First-principles data

[r2SCAN] H_i near the a-HfO₂/a-SiO₂ interface, distance to interface 2 = 2.3 Å, in a-SiO₂, CN(O) = 1 at q = +1, CN(Si) = 1 at q = -1 (remark: one site in one model; a metastable level in HSE06; includes a wider rearrangement of the stack; the H stays a proton, with its electrons on the stack's own atoms; not converged with the cell's size; the same calculation in HSE06 missed its lab check): thermodynamic charge-state transition energy (0/-1) measured from the valence band top of amorphous HfO₂ = 1.41 eV
[HSE06] O-vacancy defect near the interface of an amorphous HfO₂ film on amorphous Al₂O₃, z = 1.9 Å into a-Al₂O₃ (z = 0 at interface 2), bonding neighbors: 3 Al, 1 Hf (remark: one site in one model; a metastable level; not converged with the cell's size; this method missed its lab check): thermodynamic charge-state transition energy (+1/0) measured from the valence band top of amorphous HfO₂ = 3.08 eV, E_CBM(a-HfO₂) − ε(+1/0) = 2.48 eV, thermodynamic charge-state transition energy (+1/0) measured from the valence band top of amorphous Al₂O₃ = 2.91 eV, E_CBM(a-Al₂O₃) − ε(+1/0) = 2.53 eV